First-principles data

YAgSe$_2$ in P2$_1$2$_1$2$_1$ / r2SCAN / frequency of the most intense infrared-active mode: 147 cm-1 / band strength A of the most intense infrared absorption: 336 km/mol per formula unit / total IR intensity per unit volume: 11.37 km/mol per Å³ / fraction of the total IR intensity in the strongest line: 30 % / maximum phonon frequency ω$_{max}$ at the Gamma point (no NAC): 226 cm-1
Cs2RuO4 in Pnma / r2SCAN / frequency of the most intense infrared-active mode: 769 cm-1 / band strength A of the most intense infrared absorption: 654 km/mol per formula unit / total IR intensity per unit volume: 15.64 km/mol per Å³ / fraction of the total IR intensity in the strongest line: 26 % / maximum phonon frequency ω$_{max}$ at the Gamma point (no NAC): 846 cm-1